InTi<sub>5</sub> (Cmmm) / MS-PBEl / V/N: 18.0 A^3/atom
Sn<sub>2</sub>Cu<sub>2</sub>P<sub>3</sub>Sb (C2) / MACE-MPA-0 (machine-learned potential) / VRH shear modulus G: 18.79 GPa / Young's modulus (Voigt–Reuss–Hill average): 50.55 GPa / Poisson's ratio (Voigt–Reuss–Hill average): 0.346 / isotropic aggregate V<sub>P</sub>: 3.956 km/s / v<sub>t</sub> (polycrystal): 1.922 km/s / θ<sub>D</sub> from elastic constants: 224.0 K